DFT results

r²SCAN run on HfScLu3N4 (Cm, No. 8) finished: mean distance from Sc to its 5 nearest neighbours = 2.317 Å, mean distance from Lu to its 5 nearest neighbours = 2.344 Å